Calculated properties

HSEsol run on AgKSe [P4/nmm], (100) face, 17.8 Å film (remark: doubtful: it includes the strain energy of another functional's geometry) finished: surface energy per unit area = 0.4 J/m2
PBEsol run on SrIrNiZn [R3m], (11-20) surface, 8.4 Å film finished: surface energy per unit area = 1.5 J/m2
r2SCAN run on CaPd2InGa [P4/nmm], (100) surface, 4.3 Å film finished: surface energy per unit area = 1.0 J/m2
r2SCAN+rVV10 run on Zr4CoGa [P4/mcc], (101) surface, 8.3 Å film (remark: doubtful: it includes the strain energy of another functional's geometry) finished: surface energy per unit area = 2.0 J/m2
r2SCAN run on La2Pd4InAl [P-3m1], (10-10) surface, 7.8 Å film finished: surface energy per unit area = 1.4 J/m2
PBEsol run on Au₂Pd₅V [I4/mmm], (100) face, 3.9 Å film finished: surface energy per unit area = 1.7 J/m2
SevenNet-0 (machine-learned potential) run on F₅K₂Ti [Immm], (100) face, 8.0 Å film finished: surface energy per unit area = 0.4 J/m2
SOGGA run on Au₂Mg₄Pd [R3̄m], (0001) face, 21.9 Å film finished: surface energy per unit area = 0.9 J/m2
LDA run on Mg₂Se₂Te₃Zn₃ [R3m], (112̄0) face, 8.5 Å film (remark: doubtful: it includes the strain energy of another functional's geometry) finished: surface energy per unit area = 0.5 J/m2
HSE06 run on H₆PtSr₂ [Cmce], (110) face, 10.3 Å film finished: surface energy per unit area = 0.6 J/m2
HSE06 run on Sc3IrGa2Al3 [P-62m], (10-10) surface, 17.2 Å film (remark: doubtful: it includes the strain energy of another functional's geometry) finished: surface energy per unit area = 1.8 J/m2
PET-OMat-S (machine-learned potential) run on Nb₄O₅ [P4₂/nmc], (001) face, 7.2 Å film finished: surface energy per unit area = 1.7 J/m2
HSE06 run on AsCNbZr [P3̄m1], (112̄0) face, 8.4 Å film (remark: doubtful: it includes the strain energy of another functional's geometry) finished: surface energy per unit area = 2.4 J/m2
TM run on CoLaP₂Pd [P4/nmm], (110) face, 4.1 Å film (remark: doubtful: it includes the strain energy of another functional's geometry) finished: surface energy per unit area = 1.5 J/m2
r2SCAN+SOC run on Cu₂InPt₃ [Cmmm], (010) face, 18.1 Å film (remark: doubtful: it includes the strain energy of another functional's geometry) finished: surface energy per unit area = 1.5 J/m2
HSE06 run on Al₂GaPSb₂ [Cm], (010) face, 6.3 Å film finished: surface energy per unit area = 0.7 J/m2